{"compound": "Y3Ga2Ge2", "space_group": "C2/m, #12", "method": "DFT-PBEsol", "Debye temperature (elastic) [K]": 339.8}
{"compound": "SnPb4Se5S", "space_group": "C2/m, #12", "method": "PET-MAD-S 1.6 (machine-learned potential)", "Debye temperature (elastic) [K]": 173.3}
{"compound": "Ti12FeCo3", "space_group": "C2/m, #12", "method": "EAM (force field)", "Debye temperature (elastic) [K]": 324.0}
{"compound": "SrPbAl2O6", "space_group": "Fm-3m, #225", "method": "MACE-MPA-0 (machine-learned potential)", "Debye temperature (elastic) [K]": 473.6}